Simulation summary

Crystal; Symmetry; Theory; Remark; Enthalpy of mixing ΔH_mix from the P-4m2 end members Be2SeTe and Cd2SeTe [meV atom⁻¹]
Be3CdSe2Te2; Fmm2; PBEsol+D3(BJ); doubtful: it includes the strain energy of another functional's geometry; 36.74